Computed values

compound; system; theory; remark; isotropic Ga-69 hyperfine coupling of the atom with the most spin (charge state +1) [MHz]
oxygen vacancy near the a-SiO2/β-Ga2O3(-201) interface; 6.1 Å into the β-Ga2O3 from interface 2, at a site bonded to 4 Ga; HSE06; "one site in one model; this method missed its lab check"; 2719.9